{"compound": "wurtzite ZnO", "system": "substitutional Ag impurity at the Zn site paired with a substitutional N impurity at the O site, charge -1, spin 1/2, about C3v symmetry, nucleus: Zn with 1 N at 1.92 Å and 3 O at 1.99 to 2.02 Å, 1.92 Å from the atom with the most spin, mean of 3 alike", "method": "PBEsol on HSE06 geometries", "remark": "the isotropic part lacks core polarization", "isotropic hyperfine coupling constant of ⁶⁷Zn [MHz]": -15.2, "axial hyperfine parameter b(⁶⁷Zn) (where A∥ = a + 2b) [MHz]": -2.30}